Simulation summary

monoclinic Zr2TiPdSi4 (space group Pm, no. 6), gallium incorporated on the silicon sublattice (site 2 of 4), 12.5% Ga substitution; r2SCAN; electronic DOS in a window of about ±0.4 eV centered on the Fermi energy 0.506 states/eV per atom
triclinic Fe4Pt4NiPd3 (space group P1, no. 1); PBEsol; electronic DOS in a window of about ±0.4 eV centered on the Fermi energy 0.908 states/eV per atom; spin polarisation near the Fermi level -48.71 %; maximum site-projected spin moment 3.064 μ_B
hexagonal NbCu (space group P63/mmc, no. 194), tantalum incorporated on the niobium sublattice, substitution level 1/16; PBEsol; electronic DOS in a window of about ±0.4 eV centered on the Fermi energy 0.842 states/eV per atom
ZrTe2 (space group P-3m1), neutral Te interstitial, 27-atom cell; LDA; electronic DOS in a window of about ±0.4 eV centered on the Fermi energy 0.446 states/eV per atom
tetragonal ordered RuGa0.5Al0.5 (space group P4/mmm, no. 123), neutral ruthenium-on-aluminum antisite defect, 32 atoms per supercell; PBEsol; electronic DOS in a window of about ±0.4 eV centered on the Fermi energy 0.828 states/eV per atom
B4N3As (space group Pmm2); PBE+D3(BJ); electronic DOS in a window of about ±0.4 eV centered on the Fermi energy 0.030 states/eV per atom
TaSnS4, yttrium incorporated on the tantalum sublattice in a sheet, substitution level 1/6; r2SCAN; electronic DOS in a window of about ±0.4 eV centered on the Fermi energy 0.254 states/eV per atom
trigonal CrMoN2 (space group P3m1, no. 156); LDA; electronic DOS in a window of about ±0.4 eV centered on the Fermi energy 0.543 states/eV per atom
tetragonal ZrN (space group I4/mmm, no. 139), carbon incorporated on the nitrogen sublattice, 25% C doping, -3% biaxial strain in the (001) plane; PBE; electronic DOS in a window of about ±0.4 eV centered on the Fermi energy 0.267 states/eV per atom
hexagonal NbMoS2Se2 (space group P-6m2, no. 187); TPSS; electronic DOS in a window of about ±0.4 eV centered on the Fermi energy 0.494 states/eV per atom
tetragonal ThAsTe (space group P4/nmm, no. 129); r2SCAN; electronic DOS in a window of about ±0.4 eV centered on the Fermi energy 0.255 states/eV per atom; shear modulus (VRH average) 39.12 GPa; VRH Young's modulus 100.6 GPa; elastic stiffness c11 124.4 GPa; elastic stiffness c12 52.97 GPa; elastic stiffness c13 58.35 GPa
trigonal ordered Sc0.5Al0.5HfZrN (space group P3m1, no. 156); PBEsol; electronic DOS in a window of about ±0.4 eV centered on the Fermi energy 0.664 states/eV per atom; formation energy referenced to the P-6m2 phases of ScHf4AlN2 and ScZr4AlN2 -1.373 meV atom⁻¹
Na2InAl (space group I-4m2); r²SCAN+rVV10; electronic DOS in a window of about ±0.4 eV centered on the Fermi energy 0.135 states/eV per atom
cubic Si4GeC3 (space group P-43m, no. 215), phosphorus incorporated on the silicon sublattice, 12.5% P substitution; PBE; electronic DOS in a window of about ±0.4 eV centered on the Fermi energy 0.073 states/eV per atom
fcc Ni; r2SCAN; electronic DOS in a window of about ±0.4 eV centered on the Fermi energy 1.201 states/eV per atom; spin polarisation near the Fermi level -77.29 %; maximum site-projected spin moment 0.739 μ_B; vs expt.: ordered moment = 0.6 μB (fcc, for Ni, 0 K, neutron diffraction)
cubic LiYCu4 (space group F-43m, no. 216), neutral copper vacancy, 24 atoms per supercell; PBEsol; electronic DOS in a window of about ±0.4 eV centered on the Fermi energy 0.517 states/eV per atom